First-principles data

monoclinic HfO2(001) on amorphous SiO2, O vacancy (charge 0; 0.7 Å into the monoclinic HfO2 from the interface; nearest its centre are Hf at 1.7 Å, Hf at 1.7 Å and O at 2.4 Å) in a stack by PBEsol on HSE06 geometries (remark: atoms' shifts narrowly missed their lab check; one small model of the interface) -> defect-induced Hf 4f XPS binding energy shift in the initial-state approximation, averaged over 2 atoms located 1.7 Å from the center of the defect 0.06 eV, defect-induced initial-state ΔEB(O 1s) for one atom at a distance of 2.4 Å from the defect center 0.41 eV, defect-induced initial-state ΔEB(O 1s) for one atom at a distance of 2.5 Å from the defect center 0.26 eV, mean defect-induced initial-state ΔEB(O 1s) over 2 atoms 2.7 Å from the defect's centre (3rd highest of 3 groups there) 0.06 eV, initial-state contribution to the defect-induced O 1s binding-energy shift ΔEB of an individual atom 2.7 Å from the defect center (algebraically 2nd highest of 3 distinct shifts at that distance) 0.15 eV, defect-induced initial-state O 1s binding-energy shift for one atom 2.7 Å from the defect center (highest value among 3 site types at that distance) 0.31 eV
(100)-oriented orthorhombic Hf0.5Zr0.5O2 on amorphous SiO2, O vacancy with added H (charge +1; 0.4 Å into the orthorhombic Hf0.5Zr0.5O2 from the interface; nearest its centre are H at 0.0 Å, Hf at 2.0 Å and Zr at 2.0 Å) in a stack by PBEsol on HSE06 geometries (remark: atoms' shifts narrowly missed their lab check; one small model of the interface; the alloy is an ordered stand-in; includes a wider rearrangement of the stack) -> defect-induced initial-state ΔEB(Hf 4f) for one atom at a distance of 2.0 Å from the defect center 0.16 eV, defect-induced initial-state ΔEB(Zr 3d) for one atom at a distance of 2.0 Å from the defect center 0.38 eV, defect-induced initial-state ΔEB(O 1s) for one atom at a distance of 2.4 Å from the defect center 0.33 eV, defect-induced O 1s core-level binding energy shift (initial-state approximation, single atom at 2.5 Å from the defect centre, lower-valued of 2 groups there) 0.10 eV, defect-induced O 1s core-level binding energy shift (initial-state approximation, mean of 2 atoms at 2.5 Å from the defect centre, higher-valued of 2 groups there) 0.33 eV, defect-induced initial-state ΔEB(Si 2p) for one atom at a distance of 2.7 Å from the defect center 0.45 eV